First-principles data

- Ta$_{2}$Ni$_{3}$S$_{8}$ in Pbam, No. 55, Ni interstitial (Ni$_{i}$), in the growth environment that most promotes this defect: r2SCAN with HSE06 band edges (remark: further charges may be stable) E$_{form}$ at the VBM (q = +1) -0.09 eV, E$_{form}$ at the VBM (q = 0) 0.78 eV, E$_{form}$ at the VBM (q = -1) 2.01 eV
- Mg2ZnSeS2 in Cmc21, F on S's site, in the growth that favours it most: r2SCAN with HSE06 band edges (remark: further charges may be stable) E$_{form}$ at the VBM (q = +1) -0.79 eV, E$_{form}$ at the VBM (q = 0) 2.18 eV, E$_{form}$ at the VBM (q = -1) 5.05 eV